compound; symmetry; case; functional; remark; result; experimental value
theta-Al2O3; C2/m; at 1.5 GPa; PBEsol; -; "lowest ω_opt(Γ) (< 0 if imaginary) 186.7 cm^-1; mean phonon thermal conductivity κ_ph at a temperature of 300 K 36.73 W m-1 K-1; average lattice thermal conductivity of the isotopically pure crystal at 300 K 36.79 W m-1 K-1"; Al2O3 (α, R-3c) at ambient pressure: thermal conductivity = 36 W/(m K) (298 K, dense)
Be₄HgS₅; I4̄m2, tetragonal; under uniaxial strain of -3% in the [110] direction; PBEsol; without LO-TO splitting; maximum zone-center phonon frequency (no LO-TO splitting) 645 cm^-1; -
Sn₂Pb₃S₂Se₃; R3m, rhombohedral; (112̄0) in-plane biaxial strain of -0.5%; PBEsol; -; atomic volume 26.3 Å³/atom; -
Rb₄SSe; P4/mmm, tetragonal; (001) in-plane biaxial strain of -1%; HSE03+SOC; without LO-TO splitting; maximum zone-center phonon frequency (no LO-TO splitting) 160 cm^-1; -